{"compound": "rearranged OH-terminated amorphous Al2O3 with 0.9 OH/nm² replaced by F", "system": "1.11 nm² cell", "method": "HSE06//r2SCAN+rVV10", "remark": "a rebuilt layer, which a real surface needn't reach; one patch of a glass that a learned potential made", "lowest unoccupied level of the slab's upper half (relative to vacuum) [eV]": -1.99}
{"compound": "(100)-oriented Si slab with a 2×1 reconstruction and every dimer atom singly terminated by F", "system": "one impact of a neutral 50 eV Ar atom, incident at 75° from the normal, on a line that passes 0.63 Å from F 1.5 Å above the top and 1.83 Å from F 1.5 Å above the top, slab at 0 K, depths below the host's highest atom, negative above it", "method": "r2SCAN molecular dynamics", "remark": "one trajectory, not a mean", "gain in potential energy (at 25.9 fs) [eV]": 0.00, "gain in potential energy (at 30.1 fs) [eV]": 0.03, "gain in potential energy (at 51.1 fs) [eV]": 0.74, "gain in potential energy (at 60 fs) [eV]": 13.64, "gain in potential energy (at 72.9 fs) [eV]": 3.47, "gain in potential energy (at 111.2 fs) [eV]": 14.37}
{"compound": "amorphous indium silicon zinc oxide (In:Si:Zn = 3:1:2 in atomic ratio) with interstitial hydrogen", "system": "charge -1, as a hydroxyl whose O is bonded to Zn at 2.01 Å, Zn at 2.03 Å, In at 2.28 Å, with the next O 1.79 Å from H", "method": "r2SCAN", "remark": "a learned potential made the glass; this method's wavenumbers just missed their lab check", "harmonic O-H stretch wavenumber [cm-1]": 3474, "O-H bond length [Å]": 0.977, "Bader charge of H [e]": 0.59}
{"compound": "fluorinated monoclinic ZrO2(-111), with 18.0 F per nm²", "system": "reaction Zr(CH3COO)* + F* + CH3COOH(g) → Zr(CH3COO)2* + HF(g) at a top Zr atom (originally bonded to 6 F; already out on the surface, 6.4 Å from its lattice site), in a rebuilt form of the surface, 1.33 nm² cell", "method": "RPBE//r2SCAN+rVV10", "remark": "not checked against measurements; the surface has many rebuilt forms, and lower ones may exist; the surface is metastable, as it has a lower form", "reaction energy of the ligand's uptake [eV]": 0.96}
{"compound": "gaseous SnMe3(CH2SiMe3)", "system": "name: trimethyl(trimethylsilylmethyl)tin", "method": "binary-encounter-Bethe (BEB) theory on Hartree-Fock orbitals with an ωB97M-V threshold", "remark": "this method missed its lab check", "peak total electron-impact ionization cross section [Å²]": 27.4}
{"compound": "bare Ag(111)", "system": "ordered monolayer of the alcohol C4H10O (R-OH → RO* + ½ H2, R = butyl), 5.56 molecules per nm², 2 per cell", "method": "rev-vdW-DF2", "remark": "this kind of calculation missed its lab check; such changes were mostly too negative", "change in work function on coating [eV]": -0.71}
{"compound": "a-InGaO (In:Ga = 1:5)", "system": "O atom (bonded to 1 In and 2 Ga; 3.81 Å from the defect) at an O vacancy holding one H (charge +1; as H on metal; the missing O was bonded to 3 Ga; nearest metals Ga at 1.8 Å, Ga at 1.9 Å, Ga at 2.2 Å, Ga at 3.6 Å and Ga at 3.8 Å)", "method": "HSE06 on r2SCAN geometries", "remark": "such values missed their lab check; a learned potential made the glass", "quadrupole coupling C_Q of ¹⁷O [MHz]": 5.11}
{"compound": "rearranged form of amorphous InGaZnO4 with OH, then modified (added HCl: 6.9 per nm²)", "system": "recoil ejection of ZnCl2 from the surface, kick along the outward normal to the group ZnCl2 as a whole, which has 2 Zn-Cl bonds to the surface and whose Zn lies 2.13 Å below the highest atom, 1.16 nm² cell at 0 K", "method": "r2SCAN molecular dynamics", "remark": "not checked against measurements; a learned potential made the glass", "outward kinetic energy left to the ZnCl2 once it has escaped (estimated after a recoil of 4.738 eV) [eV]": 2.01}
{"compound": "reaction CH* → C* + H* on Al-terminated D023-ZrAl3(110)", "method": "rev-vdW-DF2", "remark": "this method missed its lab check; the surface itself rearranges", "activation barrier from the adsorbed reactant [eV]": 1.62}
{"compound": "the reaction SiH* → H* + Si* on Rh(100)", "method": "rev-vdW-DF2", "remark": "this method missed its lab check; the saddle is mainly another motion than the bond's breaking", "activation barrier from the adsorbed reactant [eV]": 0.55}
{"compound": "AlN (aluminum nitride)", "system": "substitutional chromium on the aluminum site, charge 0, spin 3/2, about Cs symmetry, nucleus: Cr with 4 N at 1.95 to 1.98 Å, part of the defect and with the most spin", "method": "PBEsol on HSE06 geometries", "net spin on the atom (in its Voronoi cell) [electrons]": 2.655}
{"compound": "O2 as a molecular interstitial in an amorphous oxide with cation composition Ga:Zn = 2:1", "system": "charge -2, as a peroxide ion, with O bonded to Ga at 1.90 Å, Zn at 2.03 Å, and O bonded to Ga at 2.05 Å, Zn at 2.08 Å, Zn at 2.16 Å, Zn at 2.41 Å", "method": "r2SCAN", "remark": "a learned potential made the glass", "O-O bond length [Å]": 1.491, "highest harmonic wavenumber of the defect's atoms, with the host held [cm-1]": 876, "mean Bader charge of that O [e]": -0.72}
{"compound": "GaN (gallium nitride)", "system": "substitutional arsenic on the nitrogen site complexed with substitutional boron on the gallium site, charge +1, Cs symmetry, local vibrational mode: the 2nd highest of 7", "method": "RPBE at r2SCAN's lattice", "harmonic wavenumber [cm-1]": 819}
{"compound": "the aqueous cleavage of the Si-N bond of Si(NHSiH3)2(NH2)-NHSiH3 (a cluster model of silicon nitride) by water (helped by NH3)", "system": "3 further explicit waters, etchant at 1 mol/L, associative path", "method": "r2SCAN-D4/SMD//B3LYP-D4", "remark": "this method missed its lab check", "Gibbs energy of the third intermediate relative to the separated reactants (adduct, 25 °C) [kJ/mol]": 46.8, "Gibbs energy of the fourth intermediate relative to the separated reactants (adduct, 25 °C) [kJ/mol]": 35.7, "Gibbs energy of the fifth transition state relative to the separated reactants (Si-N breaks, 25 °C) [kJ/mol]": 40.1, "Gibbs energy of the product complex relative to the separated reactants (25 °C) [kJ/mol]": -26.3}
{"compound": "ferromagnetic Ni(111) slab with one Sc-for-Ni substitution 4.0 Å below the surface", "method": "rev-vdW-DF2", "height of Sc above the clean surface's top atoms [Å]": -3.94, "displacement of Sc from the lattice site [Å]": 0.07, "distance from Sc to the nearest Ni [Å]": 2.50, "Bader charge of Sc [e]": 1.32, "change in the slab's magnetic moment [μB]": -3.0, "largest displacement of a host atom [Å]": 0.14}
{"compound": "pristine GaAs(110)", "system": "surface As atom (bonded to 2 Ga, and to O of the adsorbate; 0.2 Å above the adsorbate-free surface's top heavy atom) beside intact adsorbed RuO4, coverage 0.74 per nm²", "method": "r2SCAN ΔSCF on r2SCAN+rVV10 geometries", "remark": "its lab check passed, but had no case like this; partly dissociated, with a bond stretched by over 18%; a bond of the surface opens", "core-level As 3d5/2 binding-energy shift (relative to the substrate's own line) [eV]": 0.50, "initial-state part of the As 3d5/2 shift (relative to the substrate's own line) [eV]": 0.39, "final-state (screening) part of the As 3d5/2 shift (relative to the substrate's own line) [eV]": 0.11}
{"compound": "TiSi2 (titanium disilicide)", "space_group": "Cmcm, orthorhombic", "system": "neutral vacant titanium site, rich limits set by the pure elements or spontaneous vacancies, ignoring other compounds", "method": "RPBE on r2SCAN geometries", "remark": "not checked against measurements", "formation energy (Ti-rich) [eV]": 2.40, "formation energy (Si-rich) [eV]": 1.03}
{"compound": "silicon dangling bond back-bonded to three oxygen atoms near the interface of SiO2 with Si0.75Ge0.25(110) coherently strained to Si", "system": "4.3 Å into the amorphous SiO2 from interface 2, total charge 0, reaction: Si-Cl + H2O → Si-OH + HCl", "method": "RPBE", "remark": "one path at one site in one model; an end point may not be fully relaxed; not checked against measurements", "energy of the initial state relative to the neutral passivated site alone and H2O in the gas [eV]": 0.48, "energy of the transition state relative to the neutral passivated site alone and H2O in the gas [eV]": 1.69, "energy of the final state relative to the neutral passivated site alone and H2O in the gas [eV]": 1.23}
{"compound": "amorphous GeSe2", "system": "one CO2 molecule, at one cell's bottleneck, centred 2.42 Å from the nearest atom of the undisturbed glass, closest contact O to Se 2.83 Å", "method": "rev-vdW-DF2 on r2SCAN+rVV10 geometries", "remark": "not checked against measurements; a learned potential made the glass", "barrier to permeation (highest point of the easiest path through the glass, relative to the free gas) [eV]": 0.75, "barrier to diffusion (highest point of the easiest path through the glass, relative to the lowest site) [eV]": 0.92}
{"compound": "free-standing (10-10) film of hexagonal La2O3, space group P-3m1, 4 cation layers thick", "system": "indexed on a 3.9 × 3.9 × 6.1 Å cell, 2×1 cell, with 2 HF taken up on each face per 48 Å² cell", "method": "LDA on r2SCAN+rVV10 geometries", "remark": "not checked against measurements; sensitive to the arrangement of H", "magnitude of the difference between its faces' vacuum levels [eV]": 0.01}
{"compound": "interstitial H in the subsurface of Ni/Si-terminated NiSi(010)", "system": "axes b < a < c, the most weakly bound atom of an adsorbed layer of 10.4 H atoms/nm² (6 per cell), with the others left on the surface, most stable site 2.15 to 4.3 Å deep", "method": "rev-vdW-DF2", "height of H above the clean surface's top atoms [Å]": -3.27, "distance from H to the nearest Ni [Å]": 1.65, "distance from H to the nearest Si [Å]": 1.91, "distance from H to the nearest other H of the layer [Å]": 4.89, "Bader charge of H [e]": -0.25}
{"compound": "gas-phase ligand exchange between MoF5 and SiH2I2 to form MoF4I and SiH2FI", "method": "transition-state theory with Eckart tunneling on PBE0-D3(BJ)//ωB97X-D3(BJ)", "remark": "not checked against measurements", "log10 of the rate constant in cm³ molecule⁻¹ s⁻¹ (100 °C, high-pressure limit)": -17.6, "log10 of the rate constant in cm³ molecule⁻¹ s⁻¹ (200 °C, high-pressure limit)": -17.2, "log10 of the rate constant in cm³ molecule⁻¹ s⁻¹ (300 °C, high-pressure limit)": -16.8, "log10 of the rate constant in cm³ molecule⁻¹ s⁻¹ (400 °C, high-pressure limit)": -16.6}
{"compound": "SiH3 adsorbed on Ru(0001) precovered with 1.3 hfac per nm²", "system": "1.59 nm² cell, hfac: hexafluoroacetylacetonate", "method": "r2SCAN+rVV10//rev-vdW-DF2", "remark": "the same calculation in rev-vdW-DF2 missed its lab check on clean surfaces; the clean surface's cell may differ in width", "change in adsorption energy from the clean surface (positive if weaker) [eV]": -0.02}
{"compound": "the reactant complex of the gas-phase abstraction Si(OCH3)4 + O → Si(OCH2)(OCH3)3 + OH", "system": "triplet", "method": "ωB97M-V//ωB97X-D3(BJ)", "remark": "not checked against measurements", "enthalpy at 298 K relative to the separated reactants [kJ/mol]": -8.4}